Simulation summary

tetragonal ordered Si0.25Ge0.75O2 (space group P-4, tetragonal), +1.2% (001) biaxial strain by HSE06+BSE → lowest direct exciton binding energy 1.406 eV, E_X (lowest bright state) 4.776 eV, index of refraction at 589 nm (excitons included) 1.659
trigonal InGa2Al3P6 (indium gallium aluminum phosphide) (space group P3m1, trigonal) by GAM → orientationally averaged effective hole mass (harmonic average) 0.444 m₀
hexagonal LiSrSb (lithium strontium antimonide) (space group P-6m2, hexagonal) by QSGW → theoretical min. direct gap 2.061 eV
tetragonal Hf2NbBi intermetallic (space group P4/mmm, tetragonal) by SCAN+rVV10 → theoretical E_g 0.00 eV
orthorhombic ZrNb2WP4 (zirconium niobium tungsten phosphide) (space group Pmm2, orthorhombic), constrained to the TaNb2WP4 lattice by r2SCAN meta-GGA → electron-phonon coupling constant λ 0.202, electronic mean free path at T = 300 K 7.886 nm
tetragonal Sc3ZnAl2 intermetallic (space group P4/mmm, tetragonal), +3% (110) biaxial strain by r2SCAN meta-GGA → unit-cell edge length a 3.344 Å, cell parameter along the c axis 10.69 Å, mass density 3.536 g/cm^3, avg. NN distance r_NN 2.906 Å, shortest Zn nearest-neighbour distance 2.867 Å, maximum first-shell Zn–neighbour separation r_max 2.947 Å
As4SeS3Br4 (space group Cm) by TASK → average electron effective mass 0.58 m₀
tetragonal Li3PO4 (space group I-42m, tetragonal) by HSE06 hybrid DFT → average electron effective mass 0.61 m₀
CoCuAl2 (space group Imm2) by r2SCAN meta-GGA → lowest optical phonon frequency at Γ (imaginary shown as negative) 154.0 cm⁻¹
Ta4Nb3 (space group P6/mmm), -2.4% biaxial strain in the (0001) plane by r2SCAN-L → average volume per atom 18.0 A^3/atom
Cs2SCl4Br2 (space group I4/mmm) by DFT (PBEsol) → average electron effective mass 0.52 m₀
HfZrS4 (space group P2/m), -3% uniaxial strain along [010] by HSE06+D3 → average volume per atom 22.8 A^3/atom
tetragonal K2AsF5 (space group I4mm, tetragonal) by DFT-LDA (remark: doubtful) → orientationally averaged effective hole mass (harmonic average) 5.214 m₀
trigonal Sc5InN6 (scandium indium nitride) (space group P-3m1, trigonal) by PET-OMAD-S (machine-learned potential) → G_VRH 133.8 GPa, Hill-averaged Young's modulus 327.0 GPa, c11 397.9 GPa, c12 102.0 GPa, c13 95.51 GPa, c33 383.8 GPa
tetragonal ScInAl2N4 (scandium indium aluminum nitride) (space group P-4m2, tetragonal), +2.4% (001) biaxial strain, out-of-plane dimension fixed by r2SCAN meta-GGA → avg. NN distance r_NN 2.004 Å, shortest In nearest-neighbour distance 2.174 Å, maximum first-shell In–neighbour separation r_max 2.174 Å
monoclinic Cu3InRh2O6 (copper indium rhodium oxide) (space group C2/m, monoclinic) by PBEsol0 → theoretical E_g 2.99 eV
tetragonal CoCuGa2 intermetallic (space group I-4m2, tetragonal) by HSE12s → electronic DOS in a window of about ±0.2 eV centered on the Fermi energy 0.197 states/eV per atom, average band velocity magnitude at E_F 7.242 10⁵ m/s
Mg2AlSn (space group I4/mmm) by DFT (PBEsol) → ρ_0λ averaged over transport directions 8.007 10⁻¹⁶ Ω m², basal-plane ρλ 7.401 10⁻¹⁶ Ω m², bulk resistivity × MFP, c direction 9.573 10⁻¹⁶ Ω m², polycrystalline Poisson's ratio ν (Hill average) 0.328, polycrystalline longitudinal elastic wave velocity v_l 4.491 km/s, transverse elastic wave velocity in the polycrystal 2.272 km/s
monoclinic Ta3VC2 (tantalum vanadium carbide) (space group Pm, monoclinic), constrained to the Ta3NbC2 lattice by DFT (PBEsol) → electron-phonon coupling constant λ 0.199, electronic mean free path at T = 300 K 10.73 nm
hexagonal Ni3ZnSi2 (nickel zinc silicide) (space group P6/mmm, hexagonal) by MGGAC → electronic DOS in a window of about ±0.2 eV centered on the Fermi energy 0.432 states/eV per atom
monoclinic ordered ZnS0.6Te0.4 (space group C2, monoclinic), uniaxial strain ε = -1.5% along [010] by HSE06 hybrid DFT → theoretical min. direct gap 2.507 eV, strain energy 0.825 meV per atom, σ (uniaxial, tension positive) -0.746 GPa
trigonal InAuZrCl6 (indium gold zirconium chloride) (space group P3m1, trigonal) by DFT (PBEsol) (remark: doubtful: the cell and its end members may not have kept one structure) → enthalpy of mixing ΔH_mix from the P-3m1 end members In2ZrCl6 and Au2ZrCl6 -0.014 meV per atom
HfNbV2N4 (space group P3m1) by DFT (PBEsol) (remark: without LO-TO splitting) → highest optical phonon frequency at Γ 690 cm⁻¹
rhombohedral InGaAl2N4 (indium gallium aluminum nitride) (space group R3m, rhombohedral) by SevenNet-0 (machine-learned potential) → average volume per atom 12.2 A^3/atom